DFT results

- amorphous In-Ga-O with In:Ga = 1:1, O atom (neighbours Ga at 1.84 Å (which has 4 O), Ga at 2.01 Å (5 O), In at 2.08 Å (6 O); 2.77 Å from the defect) at an O vacancy (charge +2; the missing O was bonded to 2 In and 1 Ga; nearest metals In at 2.1 Å, In at 2.4 Å, Ga at 2.6 Å, Ga at 3.6 Å and In at 3.7 Å): LAK on r2SCAN geometries (remark: such values missed their lab check; a learned potential made the glass; includes a lasting rearrangement of the glass) oxygen-17 quadrupolar coupling C_Q -2.73 MHz, EFG asymmetry parameter η 0.60
- Nb substituting for W in an isolated 2H-WSe2 monolayer biaxially compressed by 2%: r2SCAN+rVV10 equilibrium charge state at midgap -1 e
- Ru adatom on Mo(211): r2SCAN+rVV10 (remark: the program warned about an electronic state; the slab's magnetism may be an artefact) shortest adatom–Mo bond length at the global-minimum site 2.39 Å, h_ad at the global-minimum site (zero at the clean surface's outermost atom) 1.07 Å, Bader charge at the lowest-energy site -0.71 e, unsigned Hirshfeld spin moment of the adatom in its ground-state adsorption site 0.05 μ_B
- interstitial C near the interface of SiO2 with the ±c faces of 4H-SiC, 6.1 Å into the 4H-SiC from interface 2, the C face, (000-1), of 4H-SiC against SiO2, bonded to 1 C + 2 Si at charge +2, bonded to 4 Si at charge -2: hybrid DFT (HSE06) (remark: one site in one model; a lower state of another sort isn't counted; the defect moves or rebonds away from this site; this method missed its lab check; includes rebonding) vertical 0-to--1 level measured from the valence band maximum of 4H-SiC 3.10 eV, E_relax after vertical transition (0 → -1) 0.50 eV, mass-weighted displacement ΔQ between charge states 0 and -1 9.7 amu^½ Å
- a-In–Ga–Zn–O with cation ratio In:Ga:Zn = 5:1:6, O atom (neighbours Zn at 1.94 Å (which has 4 O), Zn at 1.96 Å (4 O), Zn at 1.96 Å (4 O), In at 2.28 Å (6 O); 3.84 Å from the defect) at an O vacancy holding one H (charge +1; as H on metal; the missing O was bonded to 2 In and 2 Zn; nearest metals Zn at 2.0 Å, In at 2.2 Å, Zn at 2.2 Å, In at 2.3 Å and Ga at 3.7 Å): DFT (r2SCAN) (remark: not checked against measurements; a learned potential made the glass; without the cell's charged background, about 0.2 eV higher per unit of positive charge; with the core hole its sign may differ) O 1s XPS binding energy shift (initial-state approximation) referenced to the mean of all O sites in the defect-free film -0.14 eV, ΔE_B(O 1s, initial state) with respect to the same site in the defect-free cell -0.41 eV
- M-phase (P21/c) HfO2 (-111) film with 6 layers of metal ions and vacuum on both sides, bare, doped with 1 La for Hf and 1 F for O per 44 Å² cell, dopants in the second cation layer: r2SCAN+rVV10 (remark: not checked against measurements) shortest La–F distance 3.60 Å, average change in host bond vectors far from the dopant sites 0.02 Å
- (001)-oriented Ni2Si surface (space group Pnma), outer planes as cut: Si/Ni/Ni/Si at depths of 0.0/0.6/1.3/1.9 Å, axes: 5.0 × 3.7 × 7.0 Å: RPBE//rev-vdW-DF2 (remark: not checked against measurements) electron work function 4.82 eV; vs experiment: Ni2Si (Pnma): work function 4.9 eV
- bare W(110), reaction Mo(cht)(CO)3 → Mo(cht)(CO)2* + CO* (Mo(cht)(CO)3 = tricarbonyl(cycloheptatriene)molybdenum) at a full inhibitor layer of trimethoxy(propyl)silane (bound by Si(nPr)(OMe)3 → SiC5H13O2* + CH2O* + ½ H2; 2.0 per nm²), 1.48 nm² cell: optB88-vdW//r2SCAN+rVV10 (remark: not checked against measurements; the inhibitors move aside, over an unknown barrier) ΔE_rxn (separated reactants → adsorbed products) -0.84 eV
- an O vacancy near the interface of amorphous HfO2 on amorphous Al2O3, 0.9 Å into the amorphous HfO2 from interface 1, total charge 0, reaction: among the atoms of the O vacancy + H2, a step that breaks Hf-H, Hf-H and Al-H and forms Hf-H, Hf-H and Al-H: HISS + transition-state theory with a kT/h prefactor (remark: one path at one site in one model; a more direct path may be much lower; not checked against measurements) order of magnitude, log10(k/s⁻¹), of the forward rate with zero-point vibrational energy correction at 125 °C -11.3, order of magnitude, log10(k/s⁻¹), of the forward rate with zero-point vibrational energy correction at 400 °C -1.2, common logarithm of the zero-point-corrected back-reaction rate in s⁻¹ at 125 °C -11.3, common logarithm of the zero-point-corrected back-reaction rate in s⁻¹ at 400 °C -1.2
- added oxygen atom in amorphous Ti35Si22N43, averaged over cells, excluding ZPE: DFT (r2SCAN) (remark: not checked against measurements; a site's energy may be too low, if the glass itself settled; a most stable site has a host atom moved to another place, and a lower one may have been missed; a learned potential made the glass) solution energy per atom at the most stable site relative to triplet O2 gas -4.27 eV
- ZrO2:Mg (Pca2₁, 3.12% cation-site substitution, 1.56% of O sites vacant for charge balance), (001) film, in-plane biaxial strain +2%, a single quasi-random Zr31MgO63 configuration, best (lowest) unconstrained path found for reversing P in 32 f.u.: r2SCAN+rVV10 transition-state cell volume normalised by the number of cation sites 34.98 Å^3, computed band gap E_g (at the transition state) 4.06 eV
- Ti(NH)F4* → TiF4* + NH* on N/Ti-terminated TiN(100): optB88-vdW//rev-vdW-DF2 (remark: the same calculation in rev-vdW-DF2 missed its lab check; the barrier may be too low, as DFT didn't follow the whole path) energy barrier for the surface reaction from the adsorbed initial state 2.21 eV
- a-In–Ga–Zn–O with cation ratio In:Ga:Zn = 4:1:1, In atom (bonded to 5 O at 2.05 to 2.27 Å), quenched sample no. 3, free of defects: DFT (r2SCAN) (remark: such values missed their lab check, which had only other elements; a learned potential made the glass) quadrupole coupling constant C_Q of ¹¹⁵In -117 MHz, EFG asymmetry parameter η 0.09
- aqueous-phase scission of the silicon–oxygen bond in Si(OH)F2-OSiH3 (a molecular model for SiO2) by the F⁻ ion, 2 added explicit waters, c(etchant) = 1 mol/L, associative path instead of the lowest path located: LC-ωPBE-D3(BJ)/SMD//B3LYP-D4 (remark: this method missed its lab check) overall free-energy barrier ΔG‡ (25 °C, largest climb from the reactants or any earlier minimum) 69.7 kJ/mol
- the reaction CH3I* → CH3* + I* on Si-terminated IrSi(011) (axes b < a < c): rev-vdW-DF2 (remark: not checked against measurements) Δ_rE for separately adsorbed species -1.69 eV
- the gas-phase reaction V(NiPr2)4 → V(NiPr2)3 + NiPr2: ωB97M(2)//PBE0-D3(BJ) (remark: not checked against measurements) bond strength as the dissociation enthalpy at T = 298 K 236.8 kJ/mol